Calculated properties

Within HSE06+D3, Tl2Cu2GeS4 [P2/c, no. 13] is found to have a calculated smallest direct band-gap energy Eg,dir of 1.68 eV, a theoretical density of 6.57 g/cc and an energy relative to the most stable decomposition products of 7 meV/atom.